Calculated properties

crystal & space group & case & theory & remark & E$_{form}$ [eV per atom] \\
\hline
monoclinic Tl$_{2}$HgBr$_{4}$ & C2/m & - & SCAN & doubtful: it includes the strain energy of another functional's geometry & -0.84 \\
monoclinic Cu$_{2}$SnTe$_{2}$S & Cc & - & DFT (PBEsol) & - & -0.18 \\
triclinic NbReS$_{4}$ & P$\bar{1}$ & 2D slab, number of layers: 1 & r2SCAN meta-GGA & doubtful: it includes the strain energy of another functional's geometry & -0.90 \\
rhombohedral Ni$_{2}$Se$_{3}$ & R$\bar{3}$ & - & r2SCAN meta-GGA & doubtful: it includes the strain energy of another functional's geometry & -0.31 \\